Simulation summary

Calculations on anatase-phase TiO₂ with 2 Er substituted for Ti and 1 O atom removed in a cell of 16 formula units (most stable configuration found, fully relaxed cell, P1 symmetry) with r2SCAN+rVV10 (remark: not checked against measurements; the anatase cell is probably only metastable) yield a mean distance between erbium and its coordinating neighbours of 2.183 Å, a smallest nearest-neighbor distance around Er of 2.086 Å, an effective co-ordination number of erbium of 5.7, a largest Er displacement magnitude u_max from ideal positions of 0.08 Å, a mean distance between titanium and its coordinating neighbours of 1.934 Å and a smallest nearest-neighbor distance around Ti of 1.812 Å.